First-principles data

BiSbOS2 [Ima2] by DSH => theoretical band gap 1.47 eV
Fe$_{2}$Nb$_{9}$Ru [#12], +2% (001) biaxial strain, out-of-plane dimension fixed by LDA (VWN) => theoretical band gap 0.00 eV
LiCa2AsO [P4/mmm] by HSE06 => theoretical band gap 1.14 eV
Al$_{2}$ScZr$_{3}$ [#115] by HSE06 => theoretical band gap 0.00 eV
TaRh2 [Cmmm], +1.6% biaxial strain in the (001) plane, other dimensions held by PBEsol => theoretical band gap 0.00 eV
C$_{8}$GeSi$_{7}$ [#115] by optB88-vdW => theoretical band gap 1.50 eV
AgCu$_{2}$Pd$_{3}$ [#164] by r2SCAN+D3(BJ) => theoretical band gap 0.00 eV
AuBiS2 [R-3m], -0.75% biaxial strain in the (0001) plane by PBEsol => theoretical band gap 0.65 eV
As$_{5}$B$_{6}$N [#157] by HSE06 => theoretical band gap 1.60 eV
Ti6Al2C [P-62m], on the lattice of Ti6Ga2C by HSE12s => theoretical band gap 0.00 eV
Mo2Ge [I4/mmm] by HSE06 => theoretical band gap 0.00 eV
MoPt [#129] by MS-PBEl => theoretical band gap 0.00 eV